Simulation summary

Calculations on an O atom (of a hydroxyl; neighbours In at 2.18 Å (which has 5 O), In at 2.26 Å (5 O), In at 2.28 Å (5 O); H at 0.999 Å; 1.0 Å from the defect) at interstitial H (charge +1; as a hydroxyl; nearest metals In at 2.5 Å, In at 2.5 Å, Zn at 2.6 Å, In at 2.7 Å and In at 2.7 Å) in low-density amorphous InGaZnO4 (4.75 g/cm³) (1 eV broadening applied, energy calibrant: measured ZnO peak) with LAK with a full core hole on r2SCAN geometries (remark: such values missed their lab check; a learned potential made the glass) yield an oxygen K-edge XAS onset (0.25 Mb cross-section threshold) of 533.37 eV, a normalized first moment of the O K-edge XAS spectrum over 528–548 eV of 539.36 eV, a X-ray absorption peak energy E_p (O K edge, 1st of 2 peaks) of 534.8 eV and an energy of the 2nd of 2 maxima in the oxygen K-edge X-ray absorption spectrum of 538.7 eV. With RPBE//rev-vdW-DF2, we obtain for the reaction Ir(EtCp)(cod)* + O* → Ir(cyclo[C(CHCH3)CHCHCHCH])(cod)* + OH* on Ir(211) precovered with 7.7 O per nm² (1.82 nm² cell, cod: 1,5-cyclooctadiene) an E_a relative to separately adsorbed reactants of 0.52 eV. Calculations on an O atom (bonded to 4 In at 2.11 to 2.40 Å) in amorphous InGaZnO_x (In/Ga/Zn molar ratio 3/2/1) (pristine structure from quench run 7) with HSE06 on r2SCAN geometries (remark: such values missed their lab check; a learned potential made the glass) yield a ¹⁷O quadrupole coupling C_Q (eQV_zz/h) of -3.01 MHz. Calculations on Ru solute at the Σ7(321)[-111] STGB of fcc Cu (most favorable segregation site, 1 solute per 0.96 nm²) with r²SCAN yield a d_min(Ru-Cu) at the Ru solute of 2.50 Å, a Bader charge of solute Ru of -0.13 e, an atomic magnetic moment of the Ru solute, Hirshfeld partitioning of 0.77 Bohr magnetons and a Voronoi volume of the Ru solute of 13.5 Å^3. With HSE06-D3(BJ)//r2SCAN+rVV10 with a CCSD(T) cluster correction, we obtain for the reaction O-SiHCl2* + OH → O-SiCl2* + H2O (hydrogen abstraction by a radical; following O-H* + SiHCl3 → O-SiHCl2* + HCl; the grafted Si is bonded to one O of the surface) on (101) surface of α-cristobalite SiO2 with 4.9 Q³ silanols per nm² (calculated in a cell of 1.63 square nanometers) (remark: not checked against measurements; a higher saddle may lie on the way; depends by tenths of an eV on whether the radical is hydrogen-bonded; depends on whether the radical takes a hydrogen bond; the saddle covers only a later part of the step) an E_act, referenced to the start of the path of 1.44 eV and an energy of the transition state with respect to the infinitely separated reactants of -0.14 eV. Calculations on SiH2I2* on Si-terminated NbSi2(10-12) precovered by CH3O* at 7.8 nm⁻² (1.53 nm² of surface per periodic cell) with rev-vdW-DF2 (remark: this method missed its lab check on clean surfaces; the surface itself rearranges; it may split as it lands; an adsorbate has partly split; an adsorbed state may be short-lived; it binds differently on the clean surface) yield a coverage-induced change in adsorption energy from the clean surface (positive if weaker) of 1.19 eV. Calculations on a nearest-neighbor Zn_Al–Zn_Al pair in AlN (energetically preferred configuration in each charge state) with DD-r2SCAN (remark: not checked against measurements) yield a lowest principal elastic dipole moment at charge -1 and E_F = E_v (positive sign: defect expands the lattice) of 2.1 eV, a middle of the three eigenvalues of the elastic dipole P, charge state q = -1, Fermi level pinned at the VBM, P > 0 for expansion of 15.7 eV and a P_max(q = -1, E_F = E_VBM), largest eigenvalue of the elastic dipole tensor (positive = expansion) of 15.9 eV. With ωB97M-V//ωB97X-D3(BJ), we obtain for the gas-phase protolysis Nb(NH2)F4 + NH3 → Nb(NH2)2F3 + HF (remark: this method missed its lab check on activation energies; the saddle lies below the separated products) an activation enthalpy ΔH‡ at 298 K for the singlet pathway from isolated reactants of 54.7 kJ mol⁻¹. With r2SCAN ΔSCF, we obtain for an O atom (neighbours Zn at 2.17 Å (which has 5 O), In at 2.27 Å (5 O), In at 2.28 Å (5 O), In at 2.30 Å (5 O), In at 2.31 Å (6 O); 2.33 Å from the defect) at an O vacancy (charge 0; the missing O was bonded to 3 In; nearest metals In at 1.7 Å, In at 2.3 Å, In at 2.5 Å, In at 3.0 Å and In at 3.2 Å) in amorphous ternary oxide containing indium and zinc in a mole ratio of 2 to 1 (remark: not checked against measurements; a learned potential made the glass; the structure isn't a minimum in HSE06) an O 1s BE shift vs. mean O BE of the defect-free film of 0.30 eV. Calculations on the reaction Si-C + HBr → Si-Br + H-C of one molecule with one Si-C bond in amorphous SiC:H with a hydrogen content of 42 at.% (simulation cell Si40C44H60) (at one 1.88 Å bond picked as typical, with the attacked Si bonded to 3 C and 1 Si, and the leaving C to 2 H and 2 Si at angles of 101°, 113° and 116° to the bond, at the transition state) with r2SCAN+rVV10 (remark: the glass is a bond-switching model; other bonds change too; a higher saddle may lie on the way) yield a ν_imag (rest of the glass frozen) of 329 cm^-1, a distance of the departing carbon atom from the attacked silicon atom of 1.98 Å, a Si(attacked)–Br(molecule) distance of 3.61 Å, a d(Br_molecule–H_transferred) of 1.68 Å and a distance between the leaving C and the transferred H of 1.37 Å. Calculations on an O atom (bonded to 1 Ga and 2 Zn; 3.23 Å from the defect) at an O vacancy (charge +2; the missing O was bonded to 3 Ga; nearest metals Ga at 1.7 Å, Ga at 1.9 Å, Ga at 2.5 Å, Ga at 3.3 Å and Zn at 3.3 Å) in amorphous ternary oxide containing gallium and zinc in a mole ratio of 2 to 1 with HSE06 on r2SCAN geometries (remark: such values missed their lab check; a learned potential made the glass; includes a lasting rearrangement of the glass; the sign means little, as η is near 1) yield a ¹⁷O quadrupole coupling C_Q (eQV_zz/h) of -3.34 MHz. With harmonic transition-state theory on r2SCAN+rVV10//rev-vdW-DF2, we obtain for the step N2H4* → NH2NH* + H* on DMPD-precovered Ru(10-15) (1.2 DMPD/nm²) (1.69 nm² cell, dmpd: 2,4-dimethylpentadienyl) (remark: the same calculation in rev-vdW-DF2 missed its lab check on clean surfaces' barriers; any barrier to entering the layer is left out) a common logarithm of the reaction probability per surface collision from the gas phase at 300 °C, layer blocking not included of 0.0. Calculations on Al_Mg in cubic CdMg3Te4 (P-43m) (ordered phase of the alloy) with HSE06 (remark: spin-orbit coupling matters here, and is left out; the host's gap may be too narrow; this method missed its lab check) yield a (+1/-1) charge transition level above the VBM of 2.63 eV and a (+1/-1) charge transition level below the CBM of 0.12 eV. Calculations on a nearest-neighbor Ti_Si–Cl_C pair in 4H-CSi (4H polytype, charge -1, spin 1, on the quasi-cubic site of C and the quasi-cubic site of Si, about Cs symmetry, nucleus: Si with 3 C at 1.82 to 1.84 Å and 1 Cl at 2.22 Å, 3.8 Å from the atom with the most spin, mean of 2 alike) with DD-PBE0 on HSE06 geometries yield a Voronoi atomic spin population ρ of 0.030 electrons. Calculations on a C atom (in C4H10AlO; bonded to H, O and 2 C) of the adsorbed product of the step O-H* + AlMe2(OiPr) → O-AlMe(OiPr)* + CH4 on hydroxylated anatase TiO2(001), with 4.7 terminal OH per nm² (coverage 0.78 per nm²) with PBEsol ΔSCF on r2SCAN+rVV10 geometries (remark: not checked against measurements; the real surface's full reconstruction is left out; the product may have lower forms) yield a C 1s BE shift from gas-phase DMAI (reference atom: C bonded to H, O and 2 C) of -0.27 eV. With r²SCAN, we obtain for a nearest-neighbor Sn_Hf–S_O pair in baddeleyite-type HfO2 (charge state -2, at the O site coordinated by 3 Hf at 2.04–2.14 Å) a Bader charge of one O atom 3.0 Å from the defect center of -1.29 e, a ⟨q_Bader⟩ over 2 O atoms at 3.5 Å from the defect centre of -1.34 e, a ⟨q_Bader⟩ over 2 O atoms at 3.6 Å from the defect centre of -1.35 e, a Bader charge of one O atom 3.8 Å from the defect center of -1.35 e, a Bader charge of one O atom 3.9 Å from the defect center of -1.29 e and a Bader charge of one Hf atom 4.1 Å from the defect center of 2.62 e. With HSE06 on r2SCAN geometries, we obtain for MgAl2O4 (Fd-3m) (spinel structure, in tension along [100], other stresses relaxed) (remark: the same calculation in r2SCAN missed its lab check; in r2SCAN an instability sets in before the peak) an estimated ideal tensile strength σ_ideal at the r2SCAN peak-stress strain of 25.1 GPa. With HSE06 on r2SCAN geometries, we obtain for an O atom (bonded to 2 In and 2 Zn; 3.31 Å from the defect) at an O vacancy holding one H (charge -1; as H on metal; the missing O was bonded to 3 In and 1 Zn; nearest metals Zn at 1.8 Å, In at 1.9 Å, Zn at 2.0 Å, In at 2.8 Å and In at 3.7 Å) in amorphous ternary oxide containing indium and zinc in a mole ratio of 1 to 3 (remark: such values missed their lab check; a learned potential made the glass; it may ionize in a larger cell; metals trap two of the electrons, and in HSE06 such forms are almost never as stable as charge +1; includes a lasting rearrangement of the glass) a ¹⁷O quadrupole coupling C_Q (eQV_zz/h) of 3.16 MHz. Calculations on TiBr4* on Al-terminated Al3Ti(110) precovered by C2H5* at 5.7 nm⁻² (1.4 nm² of surface per periodic cell) with r2SCAN+rVV10//rev-vdW-DF2 (remark: the same calculation in rev-vdW-DF2 missed its lab check on clean surfaces; may include the slab's own magnetism; the program warned about an electronic state; it binds differently on the clean surface) yield a coverage-induced change in adsorption energy from the clean surface (positive if weaker) of 2.06 eV. With r2SCAN-D4//ωB97X-D3(BJ), we obtain for the gas-phase dissociative electron attachment e⁻ + YCl2(NHtBu) → YCl2 + NHtBu⁻ (remark: not checked against measurements) a thermodynamic threshold energy at 0 K of 3.31 eV. Calculations on a nearest-neighbor N_O–Ga_Al pair in α-Al2O3 (R-3c) (charge state +2, C1 symmetry) with HSE06 at r2SCAN's lattice yield a N-O bond distance at the defect site of 1.434 Å. With r²SCAN, we obtain for an O atom (bonded to 2 In, 1 Ga and 1 Zn; 3.88 Å from the defect) at interstitial H (charge -1; as H on metal; nearest metals In at 1.8 Å, Ga at 2.3 Å, In at 2.9 Å, In at 2.9 Å and In at 3.7 Å) in amorphous In-Ga-Zn oxide (In:Ga:Zn = 10:1:1) (remark: such values missed their lab check; a learned potential made the glass; usually not the lowest form at this charge) a ¹⁷O quadrupole coupling C_Q (eQV_zz/h) of -3.46 MHz and an EFG asymmetry parameter η of 0.44. Calculations on the ligand transfer F* + SnCl4 → Cl* + SnFCl3, which hands Cl to a top Al atom (originally bonded to 6 F) on (01-12) surface of α-AlF3 at its hexacoordinate site (simulation cell with a 1.92 nm² cross-section parallel to the surface) with r2SCAN+rVV10 (remark: not checked against measurements) yield an adsorption energy of the reactant in the initial state, negative when bound of -1.50 eV, an overall reaction energy, separated reactants to separated products of 0.68 eV, a reaction energy to the adsorbed products, referenced to the separated reactants, excluding desorption of -1.37 eV and an energy to desorb the gaseous product of 2.05 eV. With HSE06 (partly with r2SCAN force constants) + T-matrix and Boltzmann transport, we obtain for La_Be in bromellite (BeO) (q = +1, without phonon-carrier scattering, orientational average) (remark: the same calculation in r2SCAN missed its lab check on dopants that give free carriers; the defect's scattering is probably a little low) a κ_L at 300 K with 1 × 10¹⁷ defects/cm³ of 380 W/mK, a lattice thermal conductivity at 300 K for a defect concentration of 1 × 10¹⁸ cm⁻³ of 364 W/mK, a 300 K lattice thermal conductivity at a defect density of 1E19 cm-3 of 292 W/mK, a phononic thermal conductivity at 300 K with 1 × 10²⁰ defects per cubic centimeter of 119 W/mK and a lattice part of the thermal conductivity at 300 K with 1 × 10²¹ defects per cm³ of 23.8 W/mK. With PBEsol, we obtain for Fe3 adsorbed on clean wurtzite ZnO(10-10) (no chemical reaction with the support) (remark: the same calculation in r2SCAN+rVV10 missed its lab check; rests on an intact structure that is metastable against reacting with the surface) an E_upright/heaped − E_flat of 1.04 eV. Calculations on interstitial H in the Pd(111) subsurface (weakest-bound of 6 H_ads per cell (10.1 nm⁻²) taken to its lowest-energy site with depth between 2.15 and 4.3 Å, the rest remaining H_ads) with r2SCAN+rVV10 on rescaled rev-vdW-DF2 geometries (remark: the same calculation in rev-vdW-DF2 missed its lab check on pure metals) yield an energy relative to the H adatom of 0.49 eV. Calculations on a Cl atom (in ClMoO2; bonded to Mo) of reacted MoO2Cl2 (split into ClMoO2 (on Ni) and Cl (on Ni)) on uncovered (111) face of nickel (surface coverage 1.20 nm⁻²) with RPBE ΔSCF on r2SCAN+rVV10 geometries (remark: not checked against measurements; other products may be lower) yield a Cl 2p3/2 binding energy shift relative to Cl bonded to Mo in gas-phase MoO2Cl2 (work function of the adsorbate-free surface added) of -3.04 eV. Calculations on one Se atom on free-standing pristine monolayer 1H-WS2 with r2SCAN+rVV10 (remark: r2SCAN+rVV10 missed the one such barrier measured; bonds of the sheet break open; new bonds form within the sheet; the atom probably desorbs more easily than it passes) yield an activation barrier for migration from the landing site through the 2D layer of 7.57 eV. Calculations on the Sn–O bond-breaking reaction of HF with the Sn(CH3)(OH)2-OSn(OH)2CH3 cluster (Sn-oxo photoresist model) in water (3 extra explicit H2O, [etchant] = 1 M, incoming ligand coordinates to the metal first) with r2SCAN-D4/SMD//B3LYP-D4 (remark: this method missed its lab check; the metal has fewer neighbors than in many solids, so may react far more easily than its film; the metal may hold too few waters; ωB97M-V's barriers on metals are below measured ones; forms with a further bridge, which can be much lower, were left out) yield a Gibbs free energy of activation ΔG‡ at 25 °C for the greatest climb from the reactants or any previously reached minimum of 25.2 kJ mol⁻¹ and a log₁₀(k_TST/s⁻¹) per bond (25 °C, [etchant] = 1 M) of 8.4. Calculations on O interstitial near the SiO2–Si(110) interface (5.7 Å into amorphous SiO2 from interface 2, bonded to 1 H + 1 O at charge 0 and to 1 H + 1 Si at charge -2) with HSE06 (remark: one site in one model; shallow levels aren't counted; the defect moves or rebonds away from this site) yield a preferred charge state for a Fermi level at the Si valence-band edge of 0.00 e and a q(E_F = E_C), Si of -2 e. With r²SCAN, we obtain for antipolar ZrO2 (orthorhombic, Pbca, No. 61) with cation-site occupancies of 3.12% Y and 3.12% Gd and a compensating O-site vacancy fraction of 1.56% (no applied stress, one SQS realization with cell contents Zr30YGdO63) (remark: not checked against measurements) an energy above the polar orthorhombic phase (Pca2_1) of -5.3 meV per formula unit. Calculations on the protolysis reaction PtF6(g) + CH3CH(CH3)OH(g) → Pt(CH3CH(CH3)O)F5(g) + HF(g) with ωB97X-D3(BJ) (remark: a species has a lower, rearranged form) yield an entropy change of the reaction at 298 K and 1 bar of -0.6 J/(mol K) and a ΔZPVE from reactants to products of -11.2 kJ mol⁻¹.